DFT results

Within N12, Cu$_{8}$In$_{3}$Mg (space group P3m1) is found to have a density of states within about 0.4 eV of the Fermi energy of 0.257 states/eV per atom.

Neutral v$_{Cu}$ in CuO$_{5}$Ti$_{2}$ (space group C2/c) (pure-element reservoirs, 32-atom supercell) was studied in MACE-MPA-0 (machine-learned potential), where its formation energy equals 1.49 eV.

GeRu$_{5}$Ti$_{4}$ (space group P4/mmm) was studied in SevenNet-l3i5 (machine-learned potential), where its mean atomic volume equals 14.5 Å^3/atom.

Within HSE06, a film with its surfaces parallel to the (110) planes of MoNb$_{4}$Ta$_{4}$ (roughly 14 angstroms thick, using the ordered phase's crystallographic axes) is found to have a density of states within about 0.2 eV of the Fermi energy of 0.985 states/eV per atom.

Within vdW-DF3-opt2, an ultrathin sheet of ordered Zr$_{0.5}$Ti$_{0.5}$Te$_{2}$ (space group C2/m) (2 layers thick) (remark: doubtful) is found to have a work function Φ of 5.11 eV.

NbTa$_{6}$ (space group R$\bar{3}$) was studied in r2SCAN, where its unit cell dimension a equals 12.36 Å, its unit-cell parameter c equals 2.864 Å, its calculated density equals 15.48 g/cc, its average nearest-neighbor distance ⟨d$_{NN}$⟩ equals 2.849 Å and its smallest interatomic separation equals 2.848 Å.

Within rVV10, Te substituting for Mo in MoO3-II (space group P21/m) (1 in 8) is found to have an energy of substitution of 6.11 eV.

NaInGe2O6 (space group C2/c) was studied in LDA, where its calculated largest eigenvalue gap in the neighborhood of the Fermi level equals 2.468 eV and its calculated energy gap between occupied and unoccupied states equals 2.468 eV.